Simulation summary

compound  symmetry  functional  volume [Å³/atom]
Cd<sub>2</sub>Sn<sub>2</sub>As<sub>3</sub>P  C2, #5  DFT-LDA  26.4